{"formula": "Ni8Ga2Sb", "sg": "C2/m", "xc": "r2SCAN meta-GGA", "Im ε_inter at ħω = 3 eV": 8.9, "Im ε_inter at ħω = 5 eV": 9.5}
{"formula": "MnFe4Ru", "sg": "F-43m", "xc": "r2SCAN meta-GGA", "Im ε_inter at ħω = 3 eV": 22, "Im ε_inter at ħω = 5 eV": 7.1}
{"formula": "Zr6ZnO", "sg": "P-1", "xc": "r2SCAN meta-GGA", "Im ε_inter at ħω = 3 eV": 15, "Im ε_inter at ħω = 5 eV": 7.6}
{"formula": "Mg3RhPd2In3", "sg": "P-62m", "xc": "r2SCAN meta-GGA", "Im ε_inter at ħω = 3 eV": 9.8, "Im ε_inter at ħω = 5 eV": 5.1}
{"formula": "Cr2NiRu", "sg": "I4/mmm", "xc": "r2SCAN meta-GGA", "Im ε_inter at ħω = 3 eV": 27, "Im ε_inter at ħω = 5 eV": 8.5}
{"formula": "Cu2PtS4", "sg": "Imma", "xc": "r2SCAN meta-GGA", "Im ε_inter at ħω = 3 eV": 9.5, "Im ε_inter at ħω = 5 eV": 4.1}
{"formula": "Sr2PdAuAl4", "sg": "Amm2", "xc": "r2SCAN meta-GGA", "Im ε_inter at ħω = 0.5 eV": 53, "Im ε_inter at ħω = 0.75 eV": 42, "Im ε_inter at ħω = 1 eV": 25, "Im ε_inter at ħω = 1.25 eV": 18, "Im ε_inter at ħω = 1.5 eV": 15, "Im ε_inter at ħω = 2 eV": 10}
{"formula": "ZrNi5P2", "sg": "Immm", "xc": "r2SCAN meta-GGA", "Im ε_inter at ħω = 3 eV": 13, "Im ε_inter at ħω = 5 eV": 7.7}
{"formula": "In5Sn6", "sg": "C2/m", "xc": "r2SCAN meta-GGA", "Im ε_inter at ħω = 3 eV": 9.9, "Im ε_inter at ħω = 5 eV": 2.2}
{"formula": "La2Mg4RuCu", "sg": "Amm2", "xc": "r2SCAN meta-GGA", "Im ε_inter at ħω = 0.5 eV": 78, "Im ε_inter at ħω = 0.75 eV": 44, "Im ε_inter at ħω = 1 eV": 33, "Im ε_inter at ħω = 1.25 eV": 26, "Im ε_inter at ħω = 1.5 eV": 23, "Im ε_inter at ħω = 2 eV": 18}
{"formula": "La3Rh7Cu2", "sg": "R-3m", "xc": "r2SCAN meta-GGA", "Im ε_inter at ħω = 3 eV": 17, "Im ε_inter at ħω = 5 eV": 8.3}
{"formula": "CaYRh2In4", "sg": "Amm2", "xc": "r2SCAN meta-GGA", "Im ε_inter at ħω = 3 eV": 14, "Im ε_inter at ħω = 5 eV": 7.0}
{"formula": "Sc2ZrNiAg2Al3", "sg": "Amm2", "xc": "r2SCAN meta-GGA", "Im ε_inter at ħω = 0.5 eV": 65, "Im ε_inter at ħω = 0.75 eV": 38, "Im ε_inter at ħω = 1 eV": 29, "Im ε_inter at ħω = 1.25 eV": 28, "Im ε_inter at ħω = 1.5 eV": 23, "Im ε_inter at ħω = 2 eV": 16}
{"formula": "Mg2PtGe", "sg": "P6_3/mmc", "xc": "r2SCAN meta-GGA", "Im ε_inter at ħω = 3 eV": 11, "Im ε_inter at ħω = 5 eV": 7.9}
{"formula": "CePtSi2", "sg": "Cmcm", "xc": "r2SCAN meta-GGA", "Im ε_inter at ħω = 0.5 eV": 78, "Im ε_inter at ħω = 0.75 eV": 48, "Im ε_inter at ħω = 1 eV": 31, "Im ε_inter at ħω = 1.25 eV": 24, "Im ε_inter at ħω = 1.5 eV": 18, "Im ε_inter at ħω = 2 eV": 16}
{"formula": "rock-salt americium phosphide", "xc": "r2SCAN meta-GGA", "Im ε_inter at ħω = 0.5 eV": 20, "Im ε_inter at ħω = 0.75 eV": 14, "Im ε_inter at ħω = 1 eV": 7.3, "Im ε_inter at ħω = 1.25 eV": 6.2, "Im ε_inter at ħω = 1.5 eV": 7.6, "Im ε_inter at ħω = 2 eV": 8.3}